Relaxed structures from a DFT study of a Si dangling bond (backed by three O) near the interface of SiO2 on Si(001) (model 2)

They can include metastable forms and reference structures, such as a clean host or a free molecule. Learned potentials proposed many of the starting structures, and made any amorphous part.

A reaction's end (ClH7O85Si167), relaxed in r2SCAN:
260
Lattice="12.1738 0 0 0 12.1738 0 0.0833 -0.0539 29.9199" pbc="T T T"
H 12.134 8.185 0.073
Si 9.069 6.944 0.206
Si 7.023 10.744 0.575
Si 4.113 5.241 0.671
O 7.854 7.927 0.669
Si 0.942 0.418 0.834
O 8.613 5.567 0.926
H 3.53 1.232 1.13
Si 10.07 3.008 1.137
O 3.871 6.796 1.052
Si 11.165 7.754 1.095
O 2.048 11.423 1.144
Si 4.916 1.761 1.228
Si 0.031 4.091 1.243
Si 10.913 11.652 1.271
O 2.994 9.1 1.88
Si 7.323 8.832 1.952
Si 6.149 0.059 2.23
Si 8.737 4.599 2.243
Si 1.142 2.333 2.319
Si 4.743 3.759 2.377
Si 3.546 7.649 2.407
Si 9.928 1.145 2.511
Si 12.06 6.071 2.468
Si 10.996 9.656 2.466
Si 2.518 10.562 2.453
Si 6.742 4.276 3.538
Si 5.59 7.997 3.505
Si 7.931 0.662 3.649
Si 9.038 9.187 3.624
Si 4.353 11.497 3.619
Si 2.966 3.006 3.689
Si 1.803 6.678 3.701
Si 10.279 5.465 3.826
Si 0.641 10.221 3.825
Si 11.656 1.811 3.894
Si 6.131 6.127 4.896
Si 3.682 1.163 4.979
Si 7.313 2.482 4.994
Si 9.644 7.354 5.047
Si 4.943 9.713 5.013
Si 8.495 10.991 5.019
Si 2.396 4.842 5.05
Si 0.057 12.101 5.134
Si 10.975 3.66 5.161
Si 1.228 8.431 5.165
Si 5.492 1.831 6.349
Si 4.295 5.482 6.305
Si 1.9 0.562 6.418
Si 9.115 3.037 6.426
Si 7.859 6.705 6.399
Si 11.507 7.89 6.429
Si 3.108 9.096 6.397
Si 6.707 10.358 6.401
Si 10.339 11.538 6.401
Si 0.622 4.274 6.483
Si 6.102 0.012 7.732
Si 4.885 3.661 7.71
Si 3.685 7.275 7.737
Si 9.743 1.194 7.755
Si 1.253 2.4 7.764
Si 8.501 4.877 7.758
Si 12.146 6.092 7.812
Si 7.283 8.531 7.762
Si 10.942 9.728 7.776
Si 2.491 10.92 7.77
Si 7.926 0.584 9.103
Si 11.587 1.781 9.108
Si 3.071 3.039 9.104
Si 6.69 4.251 9.117
Si 10.319 5.466 9.143
Si 1.839 6.719 9.108
Si 5.47 7.92 9.122
Si 9.112 9.12 9.116
Si 0.626 10.335 9.103
Si 4.301 11.573 9.112
Si 10.943 3.604 10.447
Si 2.446 4.878 10.437
Si 3.675 1.205 10.478
Si 7.294 2.391 10.454
Si 6.101 6.103 10.463
Si 9.729 7.318 10.48
Si 1.23 8.538 10.49
Si 4.879 9.759 10.48
Si 8.531 10.945 10.479
Si 12.199 12.136 10.496
Si 9.12 2.964 11.801
Si 0.601 4.263 11.76
Si 4.275 5.483 11.797
Si 7.911 6.732 11.838
Si 11.551 7.942 11.836
Si 3.05 9.187 11.845
Si 6.703 10.37 11.832
Si 1.865 0.567 11.852
Si 5.49 1.794 11.852
Si 10.368 11.504 11.854
Si 1.252 2.454 13.094
Si 8.499 4.828 13.078
Si 12.127 6.077 13.112
Si 3.683 7.334 13.117
Si 9.716 1.136 13.19
Si 4.912 3.662 13.155
Si 7.352 8.599 13.206
Si 6.041 12.131 13.249
Si 10.986 9.722 13.303
Si 2.437 10.943 13.322
Si 11.614 1.801 14.405
Si 10.272 5.438 14.44
Si 1.801 6.747 14.366
Si 3.074 3.056 14.454
Si 6.744 4.267 14.518
Si 5.51 7.948 14.482
Si 7.877 0.524 14.584
Si 9.143 9.162 14.682
Si 0.611 10.343 14.74
Si 4.267 11.502 14.724
Si 10.979 3.603 15.726
Si 2.553 4.989 15.666
Si 7.403 2.445 15.849
Si 6.35 6.203 15.801
Si 3.648 1.3 15.9
Si 9.402 7.115 15.858
Si 12.183 0.154 15.963
Si 1.153 8.352 15.968
Si 4.842 9.554 16.076
Si 8.497 10.979 16.127
O 7.867 6.655 16.418
Si 0.613 4.477 16.901
Si 4.225 6.032 17.024
Si 5.526 1.994 17.142
Si 11.481 7.279 17.125
Si 10.138 0.28 17.173
Si 9.377 2.623 17.156
Si 1.811 0.916 17.321
Si 3.204 8.217 17.286
Si 6.739 9.919 17.474
O 12.125 5.84 17.562
O 5.292 3.328 18.045
O 5.905 0.803 18.165
H 2.205 11.958 18.201
Si 1.443 3.006 18.473
O 9.209 3.437 18.607
O 11.329 8.027 18.552
Si 4.253 4.392 18.69
O 2.99 8.52 18.892
Si 5.993 11.562 18.916
O 2.843 3.658 19.013
O 9.984 10.181 19.133
Si 7.259 8.411 19.341
Si 10.607 11.663 19.295
O 8.822 7.903 19.443
O 6.266 7.117 19.508
Si 10.254 8.658 19.554
O 0.418 2.939 19.731
O 4.598 11.241 19.666
O 12.156 11.677 19.814
O 7.203 11.684 19.998
O 4.887 4.925 20.081
Si 8.926 3.261 20.196
O 7.885 2.018 20.341
O 9.743 0.188 20.481
H 5.713 2.234 20.494
Si 2.926 8.321 20.503
H 7 9.244 20.537
Si 5.375 6.355 20.649
O 4.827 1.894 20.658
O 2.392 0.024 20.849
Si 8.191 0.493 20.761
O 1.429 7.891 20.944
O 10.295 2.914 20.973
O 8.216 4.503 20.96
O 4.062 7.252 20.984
O 10.972 8.689 20.99
Si 3.706 11.242 21.011
Si 11.892 2.761 21.167
O 3.211 9.721 21.232
Si 0.802 12.107 21.164
H 4.658 2.136 21.574
O 0.191 1.322 21.723
Si 12.189 7.921 21.735
O 11.685 6.389 21.816
O 6.288 5.974 21.945
O 0.149 3.865 22.249
Si 7.336 4.782 22.312
O 0.629 10.998 22.3
O 4.597 11.598 22.306
Cl 7.895 0.219 22.719
O 6.617 3.389 22.777
Si 12.003 5.282 22.935
O 0.117 8.646 23.19
O 8.249 5.227 23.577
Si 12.222 10.224 23.577
O 4.995 1.547 23.734
O 1.129 5.791 23.726
Si 4.64 -0.03 23.818
O 10.712 10.765 23.833
O 10.811 5.256 24.006
Si 6.107 2.641 24.136
O 3.177 11.915 24.472
Si 9.419 4.769 24.61
O 9.524 3.152 24.717
O 5.744 11.422 24.741
O 0.982 10.505 24.878
O 8.234 10.545 24.915
O 7.274 1.927 25.01
O 5.395 3.751 25.045
O 5.579 6.354 24.977
O 6.274 8.879 24.985
O 3.19 5.257 25.056
Si 9.736 11.086 25.087
Si 1.603 5.41 25.209
O 9.614 0.524 25.307
Si 6.729 10.361 25.435
Si 8.824 1.928 25.503
Si 4.699 5.108 25.515
Si 2.397 10.976 25.522
O 0.938 3.973 25.616
Si 6.027 7.593 25.91
O 3.309 9.699 25.924
O 9.2 5.443 26.069
O 1.215 6.617 26.22
O 10.38 10.193 26.264
O 2.899 2.468 26.531
O 7.377 7.235 26.721
O 0.442 1.546 26.838
Si 1.361 2.906 26.77
O 2.149 11.754 26.915
O 4.854 7.894 26.981
O 8.848 2.282 27.075
O 4.715 5.144 27.132
O 6.665 10.477 27.065
H 3.603 2.618 27.17
Si 8.275 6.012 27.271
Si 3.723 8.984 27.327
Si 1.078 7.417 27.623
O 12.017 8.497 27.556
Si 11.147 9.876 27.631
Si 0.908 0.234 27.707
O 7.298 4.801 27.751
O 12.029 11.204 27.939
O 2.421 8.268 27.957
O 5.432 2.898 28.076
O 1.146 3.686 28.152
Si 5.767 4.492 28.154
O 5.507 0.275 28.294
O 4.393 10.041 28.372
Si 5.814 10.845 28.419
O 9.277 0.152 28.514
O 9.148 6.58 28.519
Si 8.895 1.727 28.572
O 0.915 6.262 28.764
O 9.996 9.786 28.794
Si 5.868 1.666 29.052
O 1.29 0.774 29.19
O 7.461 1.828 29.306
Si 1.313 4.769 29.317
O 9.895 2.636 29.452
O 5.497 5.106 29.616
Si 9.383 11.098 29.608
O 2.886 4.705 29.764

A reaction's end (ClH7O85Si167), relaxed in r2SCAN:
260
Lattice="12.1738 0 0 0 12.1738 0 0.0833 -0.0539 29.9199" pbc="T T T"
H 12.132 8.183 0.072
Si 9.067 6.943 0.205
Si 7.018 10.743 0.575
Si 4.112 5.242 0.667
O 7.853 7.928 0.667
Si 0.941 0.418 0.833
O 8.61 5.567 0.928
O 3.87 6.796 1.05
H 3.533 1.232 1.126
Si 10.068 3.006 1.137
Si 11.164 7.752 1.094
O 2.046 11.422 1.144
Si 4.917 1.763 1.224
Si 0.03 4.09 1.242
Si 10.911 11.652 1.269
O 2.993 9.1 1.88
Si 7.321 8.831 1.951
Si 6.147 0.06 2.229
Si 8.735 4.597 2.243
Si 1.14 2.332 2.319
Si 4.741 3.76 2.374
Si 3.545 7.648 2.406
Si 9.927 1.144 2.512
Si 12.058 6.07 2.468
Si 10.995 9.655 2.464
Si 2.516 10.562 2.453
Si 6.74 4.274 3.538
Si 5.588 7.995 3.505
Si 7.93 0.661 3.65
Si 9.036 9.186 3.623
Si 4.352 11.497 3.618
Si 2.966 3.006 3.687
Si 1.802 6.677 3.7
Si 10.277 5.463 3.825
Si 0.639 10.22 3.825
Si 11.655 1.81 3.894
Si 6.13 6.126 4.896
Si 3.681 1.163 4.979
Si 7.311 2.481 4.994
Si 2.395 4.841 5.05
Si 9.642 7.352 5.046
Si 4.942 9.712 5.012
Si 8.493 10.989 5.019
Si 0.056 12.099 5.134
Si 10.973 3.658 5.162
Si 1.227 8.429 5.164
Si 5.49 1.83 6.35
Si 4.293 5.48 6.306
Si 1.899 0.561 6.419
Si 9.113 3.036 6.426
Si 7.857 6.704 6.4
Si 11.506 7.888 6.428
Si 3.107 9.094 6.397
Si 6.706 10.357 6.402
Si 10.338 11.537 6.401
Si 0.621 4.273 6.483
Si 6.101 0.011 7.733
Si 4.883 3.659 7.711
Si 3.683 7.273 7.738
Si 9.741 1.192 7.755
Si 1.252 2.398 7.764
Si 8.499 4.875 7.759
Si 12.145 6.09 7.812
Si 7.281 8.529 7.762
Si 10.94 9.726 7.775
Si 2.49 10.918 7.77
Si 7.926 0.582 9.103
Si 11.585 1.78 9.109
Si 3.069 3.036 9.105
Si 6.688 4.25 9.118
Si 10.318 5.464 9.143
Si 1.836 6.717 9.109
Si 5.468 7.918 9.124
Si 9.111 9.117 9.116
Si 0.624 10.333 9.102
Si 4.299 11.57 9.113
Si 10.942 3.603 10.449
Si 2.444 4.876 10.438
Si 3.673 1.202 10.478
Si 7.293 2.39 10.453
Si 6.099 6.101 10.466
Si 9.727 7.316 10.481
Si 1.228 8.536 10.492
Si 4.877 9.756 10.482
Si 8.53 10.942 10.479
Si 12.197 12.133 10.495
Si 9.119 2.963 11.802
Si 0.6 4.261 11.763
Si 4.271 5.482 11.799
Si 7.911 6.73 11.84
Si 11.548 7.94 11.837
Si 3.047 9.185 11.847
Si 6.702 10.366 11.833
Si 1.862 0.564 11.853
Si 5.49 1.791 11.85
Si 10.367 11.499 11.855
Si 1.251 2.45 13.095
Si 8.5 4.827 13.081
Si 12.126 6.076 13.114
Si 3.678 7.332 13.12
Si 9.714 1.132 13.188
Si 4.911 3.659 13.152
Si 7.352 8.597 13.209
Si 6.039 12.129 13.248
Si 10.982 9.718 13.307
Si 2.431 10.941 13.325
Si 11.612 1.795 14.404
Si 10.274 5.435 14.445
Si 1.795 6.749 14.373
Si 3.077 3.049 14.454
Si 6.742 4.265 14.516
Si 5.508 7.946 14.481
Si 7.877 0.519 14.582
Si 9.141 9.16 14.691
Si 0.605 10.337 14.745
Si 4.264 11.502 14.721
Si 10.985 3.596 15.727
Si 2.555 4.984 15.66
Si 7.409 2.445 15.842
Si 6.348 6.201 15.801
Si 3.653 1.297 15.905
Si 9.401 7.11 15.865
Si 12.172 0.148 15.965
Si 1.143 8.349 15.983
Si 4.837 9.555 16.07
Si 8.489 10.979 16.134
O 7.864 6.65 16.418
Si 0.626 4.462 16.9
Si 4.218 6.035 17.018
Si 5.539 1.999 17.141
Si 11.475 7.26 17.143
Si 10.128 0.287 17.182
Si 9.376 2.63 17.156
Si 1.808 0.901 17.314
Si 3.203 8.222 17.287
Si 6.724 9.911 17.477
O 12.134 5.822 17.557
O 5.307 3.336 18.039
O 5.912 0.824 18.184
H 2.204 11.943 18.193
Si 1.456 2.986 18.472
O 9.204 3.451 18.599
O 11.315 7.961 18.592
Si 4.258 4.393 18.676
O 3.016 8.538 18.896
Si 6 11.57 18.911
O 2.882 3.591 19.01
O 10.025 10.165 19.085
Si 10.612 11.654 19.296
O 8.801 7.927 19.445
Si 7.233 8.405 19.36
O 6.261 7.093 19.513
Si 10.244 8.649 19.563
O 0.446 2.934 19.74
O 4.592 11.336 19.68
O 12.162 11.684 19.813
O 7.21 11.669 19.993
O 4.867 4.91 20.08
Si 8.925 3.253 20.19
O 7.914 1.995 20.323
O 9.747 0.13 20.508
Si 2.944 8.323 20.505
H 6.923 9.255 20.526
Si 5.371 6.333 20.655
Si 8.198 0.479 20.76
O 2.385 0.019 20.857
O 10.306 2.902 20.947
O 1.436 7.929 20.938
O 8.225 4.492 20.965
O 4.059 7.238 20.988
O 10.976 8.717 20.995
Si 3.703 11.247 21.022
Si 11.897 2.763 21.166
O 3.263 9.716 21.242
Si 0.793 12.11 21.171
O 0.189 1.325 21.733
Si 12.193 7.93 21.725
O 11.711 6.394 21.79
O 6.271 5.944 21.953
O 0.14 3.871 22.248
Si 7.33 4.758 22.311
O 0.617 10.999 22.306
O 4.604 11.67 22.287
O 8.505 8.246 22.647
Cl 7.877 0.209 22.717
O 6.616 3.359 22.758
H 9.096 8.989 22.802
Si 11.998 5.294 22.924
O 0.12 8.641 23.19
H 7.788 8.374 23.278
O 8.218 5.189 23.598
Si 12.212 10.215 23.578
O 1.123 5.792 23.726
Si 4.628 -0.013 23.823
O 4.984 1.551 23.805
O 10.684 10.725 23.824
O 10.795 5.283 23.982
Si 6.114 2.643 24.129
O 3.159 11.893 24.449
Si 9.418 4.773 24.604
O 9.561 3.157 24.722
O 5.721 11.393 24.729
O 0.958 10.508 24.885
O 8.229 10.564 24.927
O 7.296 1.936 24.999
O 5.432 3.774 25.043
O 5.553 6.378 24.963
O 6.317 8.867 24.974
O 3.186 5.234 25.054
Si 9.738 11.095 25.094
Si 1.601 5.404 25.205
O 9.636 0.531 25.294
Si 6.723 10.366 25.44
Si 8.842 1.937 25.494
Si 4.701 5.112 25.504
Si 2.382 10.973 25.517
O 0.926 3.972 25.616
Si 6.027 7.591 25.913
O 3.29 9.694 25.923
O 9.208 5.441 26.07
O 1.223 6.614 26.218
O 10.383 10.202 26.268
O 2.89 2.465 26.526
O 7.371 7.217 26.723
O 0.434 1.544 26.84
Si 1.354 2.905 26.768
O 2.146 11.758 26.907
O 4.863 7.922 26.98
O 8.863 2.278 27.069
O 4.728 5.16 27.122
O 6.646 10.471 27.066
H 3.599 2.621 27.16
Si 8.28 6 27.271
Si 3.714 8.991 27.329
Si 1.078 7.412 27.621
O 12.019 8.496 27.552
Si 11.15 9.876 27.634
Si 0.907 0.235 27.707
O 7.305 4.789 27.756
O 12.034 11.201 27.944
O 2.422 8.261 27.961
O 5.421 2.902 28.071
Si 5.768 4.494 28.147
O 1.144 3.683 28.153
O 5.502 0.279 28.291
O 4.375 10.054 28.374
Si 5.801 10.849 28.423
O 9.271 0.148 28.511
O 9.148 6.577 28.519
Si 8.895 1.726 28.566
O 0.908 6.258 28.762
O 9.996 9.784 28.794
Si 5.865 1.672 29.045
O 1.293 0.774 29.19
O 7.458 1.833 29.292
Si 1.31 4.767 29.316
O 9.895 2.628 29.453
O 5.495 5.108 29.61
Si 9.38 11.096 29.607
O 2.884 4.707 29.761

A reaction's end (ClH7O85Si167), relaxed in r2SCAN:
260
Lattice="12.1738 0 0 0 12.1738 0 0.0833 -0.0539 29.9199" pbc="T T T"
H 12.133 8.167 0.049
O 2.737 5.084 0.119
Si 9.06 6.938 0.2
Si 7.034 10.745 0.566
Si 4.198 5.33 0.748
O 7.852 7.918 0.688
Si 0.97 0.39 0.872
O 8.616 5.557 0.921
Si 10.069 3.005 1.107
O 4.197 6.899 1.141
Si 11.169 7.744 1.08
H 3.528 1.246 1.161
Si 4.915 1.771 1.227
Si 0.03 4.079 1.185
O 2.08 11.414 1.208
Si 10.93 11.644 1.281
O 3.044 9.106 1.918
Si 7.338 8.841 1.964
Si 6.156 0.064 2.221
Si 8.755 4.594 2.242
Si 1.155 2.344 2.303
Si 4.777 3.766 2.392
Si 12.083 6.054 2.439
Si 9.941 1.15 2.5
Si 3.645 7.683 2.463
Si 11.02 9.643 2.465
Si 2.552 10.553 2.508
Si 7.945 0.663 3.642
Si 6.771 4.276 3.554
Si 5.648 8.037 3.588
Si 9.062 9.187 3.627
Si 4.386 11.505 3.647
Si 2.982 3.013 3.684
Si 1.842 6.665 3.664
Si 10.307 5.463 3.814
Si 0.656 10.206 3.842
Si 11.671 1.819 3.882
Si 6.163 6.126 4.92
Si 3.699 1.174 4.985
Si 7.335 2.479 5.001
Si 2.416 4.845 5.046
Si 9.669 7.347 5.045
Si 8.515 10.995 5.019
Si 4.978 9.743 5.066
Si 0.072 12.104 5.128
Si 10.994 3.661 5.159
Si 1.257 8.406 5.156
Si 4.312 5.481 6.311
Si 1.914 0.563 6.418
Si 5.51 1.836 6.355
Si 9.139 3.034 6.429
Si 7.892 6.7 6.414
Si 11.533 7.878 6.427
Si 3.123 9.092 6.407
Si 6.745 10.374 6.433
Si 10.359 11.54 6.401
Si 0.641 4.274 6.481
Si 6.122 0.025 7.748
Si 4.9 3.662 7.717
Si 3.701 7.27 7.745
Si 9.762 1.191 7.76
Si 1.269 2.399 7.765
Si 8.525 4.869 7.769
Si 12.162 6.084 7.817
Si 7.308 8.528 7.772
Si 10.963 9.723 7.77
Si 2.5 10.918 7.771
Si 7.947 0.588 9.114
Si 11.605 1.776 9.113
Si 3.084 3.035 9.109
Si 6.707 4.248 9.122
Si 1.853 6.711 9.116
Si 5.486 7.915 9.126
Si 9.136 9.114 9.12
Si 0.639 10.33 9.107
Si 4.312 11.572 9.112
Si 10.341 5.456 9.155
Si 2.457 4.869 10.448
Si 3.682 1.2 10.482
Si 7.307 2.389 10.462
Si 10.96 3.593 10.459
Si 6.115 6.096 10.467
Si 9.743 7.311 10.485
Si 1.242 8.531 10.495
Si 4.889 9.756 10.477
Si 8.546 10.94 10.481
Si 0.037 12.129 10.501
Si 9.132 2.956 11.807
Si 0.616 4.245 11.778
Si 4.288 5.477 11.802
Si 7.923 6.724 11.842
Si 11.562 7.933 11.841
Si 3.061 9.188 11.845
Si 6.713 10.36 11.828
Si 1.873 0.561 11.862
Si 5.5 1.785 11.853
Si 10.38 11.496 11.858
Si 1.257 2.434 13.124
Si 8.506 4.817 13.081
Si 12.134 6.064 13.115
Si 3.703 7.337 13.112
Si 9.721 1.125 13.194
Si 4.917 3.65 13.156
Si 7.361 8.593 13.207
Si 6.042 12.116 13.244
Si 10.992 9.712 13.306
Si 2.441 10.938 13.331
Si 1.816 6.748 14.345
Si 11.605 1.786 14.431
Si 10.277 5.421 14.443
Si 3.093 3.031 14.473
Si 6.747 4.252 14.517
Si 5.524 7.947 14.492
Si 7.878 0.499 14.574
Si 9.149 9.152 14.685
Si 0.608 10.338 14.745
Si 4.275 11.488 14.73
Si 2.57 4.991 15.638
Si 7.4 2.417 15.83
Si 10.97 3.592 15.75
Si 6.36 6.19 15.798
Si 3.669 1.272 15.932
Si 9.409 7.101 15.851
Si 12.147 0.13 15.992
Si 1.165 8.342 15.951
Si 4.857 9.552 16.095
Si 8.49 10.964 16.13
O 7.875 6.642 16.417
Si 0.632 4.492 16.864
Si 4.231 6.02 17.012
Si 11.494 7.275 17.101
Si 10.095 0.262 17.218
Si 5.564 1.955 17.176
Si 9.344 2.598 17.162
Si 1.794 0.891 17.308
Si 3.208 8.206 17.274
Si 6.752 9.919 17.507
O 12.146 5.843 17.559
O 5.323 3.308 18.048
O 5.984 0.809 18.241
H 2.17 11.947 18.209
Si 1.461 3.004 18.408
O 11.328 8.06 18.508
O 9.084 3.382 18.608
Si 4.267 4.37 18.664
O 2.978 8.505 18.88
O 2.886 3.571 18.987
Si 6.027 11.555 18.985
O 9.838 10.117 19.135
Si 7.263 8.345 19.32
O 8.813 7.782 19.378
Si 10.456 11.598 19.355
O 6.222 7.09 19.485
Si 10.209 8.602 19.515
O 0.393 3.039 19.633
O 4.55 11.27 19.604
O 12.039 11.554 19.787
O 4.868 4.884 20.073
Si 8.853 3.202 20.206
O 7.093 11.648 20.205
O 7.873 1.95 20.455
Si 2.903 8.279 20.484
H 7.066 9.166 20.538
O 9.651 0.047 20.617
Si 5.347 6.319 20.635
O 2.325 12.104 20.727
O 10.279 2.884 20.898
O 1.395 7.88 20.911
Si 3.662 11.195 20.947
Si 8.116 0.447 20.977
Si 11.869 2.797 21.049
O 8.192 4.476 20.961
O 4.02 7.198 20.965
O 10.924 8.633 20.953
Si 0.746 12.029 21.064
O 3.23 9.671 21.223
O 0.202 1.321 21.521
Si 12.152 7.887 21.701
O 11.672 6.351 21.805
O 6.263 5.963 21.929
O 0.129 3.832 22.194
O 4.544 11.682 22.197
Si 7.301 4.761 22.304
O 0.583 11.033 22.299
O 7.877 0.412 22.569
O 6.582 3.379 22.767
Si 11.975 5.235 22.922
H 7.836 11.749 23.046
H 0.296 1.361 23.138
O 0.081 8.639 23.137
O 8.209 5.238 23.562
Si 12.186 10.207 23.557
Si 4.574 -0.021 23.74
O 4.913 1.548 23.721
O 1.089 5.734 23.731
O 10.67 10.728 23.816
O 10.772 5.187 23.975
Si 6.045 2.62 24.099
Cl 0.221 1.385 24.438
O 3.125 11.851 24.383
Si 9.366 4.755 24.596
O 5.702 11.384 24.598
O 9.419 3.141 24.709
O 8.166 10.58 24.714
O 0.951 10.413 24.861
O 7.191 1.869 24.972
O 5.357 3.742 25.025
O 5.559 6.343 24.964
O 6.259 8.862 24.957
Si 9.675 11.078 25.044
O 3.156 5.28 25.053
Si 1.578 5.483 25.237
O 9.516 0.498 25.287
Si 6.688 10.365 25.346
Si 8.729 1.903 25.477
Si 4.668 5.1 25.497
Si 2.334 10.988 25.487
O 0.876 4.139 25.832
Si 5.996 7.585 25.895
O 9.173 5.458 26.048
O 3.272 9.752 25.956
O 1.238 6.79 26.135
O 2.867 2.44 26.287
O 10.241 10.182 26.259
O 7.34 7.239 26.723
Si 1.439 2.979 26.825
O 2.054 11.845 26.825
H 3.628 2.478 26.878
O 4.808 7.9 26.945
O 6.662 10.529 26.973
O 0.416 1.723 27.103
O 8.766 2.254 27.053
O 4.688 5.136 27.116
Si 8.247 6.013 27.258
Si 3.705 9.006 27.331
O 12.002 8.57 27.533
Si 1.06 7.485 27.587
Si 11.093 9.924 27.598
Si 0.873 0.287 27.732
O 7.273 4.795 27.726
O 11.942 11.285 27.857
O 5.422 2.879 28.04
O 2.403 8.311 27.994
Si 5.743 4.473 28.125
O 1.664 3.71 28.237
O 5.514 0.277 28.279
O 4.428 10.043 28.359
Si 5.845 10.852 28.372
O 9.258 0.165 28.532
O 9.116 6.579 28.511
Si 8.861 1.735 28.561
O 0.866 6.252 28.644
O 9.986 9.807 28.798
Si 5.853 1.67 29.041
O 1.353 0.669 29.228
O 7.44 1.84 29.322
Si 1.376 4.846 29.328
O 9.868 2.657 29.421
O 5.477 5.068 29.592
Si 9.385 11.114 29.625
